Computed values

1. EuZnSn [No. 62]: r2SCAN meta-GGA C11 71.4 GPa, C12 28.6 GPa, C13 31.0 GPa, C22 103 GPa, C23 39.2 GPa, C33 90.6 GPa